Simulation summary

Q: What does r²SCAN give for trigonal BaHfNb₂O₈ in P3̄m1, #164?
A: The directionally averaged hole effective mass (harmonic mean) is 2.856 m_0, the G_H is 24.63 GPa, the E_VRH is 65.71 GPa, the C11 is 120.8 GPa and the C12 is 72.59 GPa.

Q: What does DFT-LDA give for Cd3Be2S5 in Imm2?
A: The directionally averaged hole effective mass (harmonic mean) is 0.421 m_0.

Task: estimate the GGA-PBEsol result for orthorhombic K₂PdF₃Cl in Amm2, #38 (remark: doubtful).
Answer: directionally averaged hole effective mass (harmonic mean) 1.703 m_0

Q: What does r2SCAN+D3(BJ) give for triclinic C₄H₄GaI₃N₂ in P1̄, #2 (biaxial ε_∥ = -1.6%, (001) plane) (remark: doubtful)?
A: The directionally averaged hole effective mass (harmonic mean) is 2.319 m_0.

Task: estimate the r²SCAN result for tetragonal NaNbO₃ in P4mm, #99 (strained +1.8% in shear between [001] and [110]) (remark: doubtful).
Answer: directionally averaged hole effective mass (harmonic mean) 1.579 m_0

Task: estimate the r²SCAN result for hexagonal KNbS₂ in P6̄m2, #187.
Answer: directionally averaged hole effective mass (harmonic mean) 0.529 m_0, G_H 48.95 GPa, E_VRH 121.2 GPa, C11 146.6 GPa and C12 51.96 GPa

Task: estimate the DFT-LDA result for C7H4F2Se in P21/m (remark: doubtful).
Answer: directionally averaged hole effective mass (harmonic mean) 7.361 m_0

Q: What does GGA-PBEsol give for Rb2SiAsP in Ima2?
A: The directionally averaged hole effective mass (harmonic mean) is 0.760 m_0.

Q: What does GGA-PBEsol give for trigonal ZrO₂ in P3₁21, #152 (remark: doubtful)?
A: The directionally averaged hole effective mass (harmonic mean) is 2.172 m_0.

Task: estimate the SOGGA result for C22H24S2 in P-1 (at 3 GPa) (remark: doubtful).
Answer: directionally averaged hole effective mass (harmonic mean) 1.972 m_0

Task: estimate the MVS result for tetragonal TlAu₂PO₄ in I4̄2m, #121.
Answer: directionally averaged hole effective mass (harmonic mean) 1.123 m_0 and median energy of optical excitations 6.029 eV

Task: estimate the r²SCAN result for tetragonal Pb₂ZrSnO₆ in P4/mmm, #123 (remark: doubtful).
Answer: directionally averaged hole effective mass (harmonic mean) 1.686 m_0

Task: estimate the r2SCAN+D3(BJ)-ATM result for monoclinic C₈H₁₀P₂ in P2₁/c, #14 (at 1 gigapascals) (remark: doubtful).
Answer: directionally averaged hole effective mass (harmonic mean) 2.983 m_0

Q: What does GGA-PBEsol give for monoclinic PbMg₂SeTe₂ in Cm, #8 (in the unit cell of PbCd₂SeTe₂)?
A: The directionally averaged hole effective mass (harmonic mean) is 0.681 m_0.

Q: What does LAK give for tetragonal BiOBr?
A: The directionally averaged hole effective mass (harmonic mean) is 1.062 m_0 and the median energy of optical excitations is 6.352 eV.

Q: What does GGA-PBEsol give for NaFeAlH6 in P312 (-0.75% biaxial strain in the (0001) plane) (remark: doubtful)?
A: The directionally averaged hole effective mass (harmonic mean) is 7.625 m_0.

Q: What does GGA-PBEsol give for RbNa2Au3BiP in R3m (remark: doubtful: the gap is so narrow that the bands may be inverted)?
A: The directionally averaged hole effective mass (harmonic mean) is 0.104 m_0.

Task: estimate the r²SCAN result for monoclinic Cd₄GeSiO₈ in P2/m, #10 (remark: doubtful).
Answer: directionally averaged hole effective mass (harmonic mean) 2.648 m_0

Task: estimate the r²SCAN result for monoclinic KLiCdS₂ in C2/m, #12.
Answer: directionally averaged hole effective mass (harmonic mean) 0.862 m_0

Q: What does r2SCAN+D3(BJ) give for monoclinic C₂H₄O₂SSe in Pc, #7?
A: The directionally averaged hole effective mass (harmonic mean) is 1.620 m_0.

Task: estimate the r²SCAN result for orthorhombic Zn₄SSe₃ in Amm2, #38.
Answer: directionally averaged hole effective mass (harmonic mean) 0.306 m_0

Task: estimate the LMBJ result for tetragonal KAgTlAlS₄ in I4̄, #82.
Answer: directionally averaged hole effective mass (harmonic mean) 1.861 m_0

Q: What does r2SCAN+D3(BJ) give for triclinic C₄H₁₂I₄N₂ in P1̄, #2?
A: The directionally averaged hole effective mass (harmonic mean) is 1.363 m_0.

Task: estimate the HLE17 result for rhombohedral Ga₂Al₅P₇ in R3m, #160.
Answer: directionally averaged hole effective mass (harmonic mean) 0.391 m_0

Q: What does GGA-PBEsol give for Cd2B2SiO7 in P-421m (remark: doubtful)?
A: The directionally averaged hole effective mass (harmonic mean) is 3.817 m_0.

Q: What does r2SCAN+D3(BJ) give for C6H3Cl2NO2 in P21/m (at 6 GPa) (remark: doubtful)?
A: The directionally averaged hole effective mass (harmonic mean) is 3.248 m_0.

Q: What does rSCAN give for cubic Rb₂AgLuF₆ in Fm3̄m, #225?
A: The directionally averaged hole effective mass (harmonic mean) is 2.325 m_0.

Task: estimate the GGA-PBEsol result for rhombohedral Be₂Zn₃S₅ in R3m, #160 (in the unit cell of Be₂Zn₃Se₅).
Answer: directionally averaged hole effective mass (harmonic mean) 0.469 m_0

Task: estimate the TASK result for rhombohedral GeBi₂Te₄ in R3̄m, #166 (ε_biax = +2% in the (101̄0) plane, all other strains zero).
Answer: directionally averaged hole effective mass (harmonic mean) 0.358 m_0

Q: What does r²SCAN give for orthorhombic Rb₂LiAgBr₂Cl₂ in Pmm2, #25?
A: The directionally averaged hole effective mass (harmonic mean) is 1.074 m_0 and the median energy of optical excitations is 9.548 eV.

Task: estimate the r²SCAN result for monoclinic Pb₃Be₃S₂Se₄ in Cm, #8 (+1.5% strain along [010], no Poisson relaxation).
Answer: directionally averaged hole effective mass (harmonic mean) 0.640 m_0, median energy of optical excitations 4.841 eV, strain energy per atom 1.208 meV per atom and σ (uniaxial, tension positive) 1.073 GPa

Q: What does mBJ give for tetragonal Ga₂Te₅ in I4/m, #87 (+3% strain along [100], no Poisson relaxation) (remark: doubtful)?
A: The directionally averaged hole effective mass (harmonic mean) is 0.515 m_0.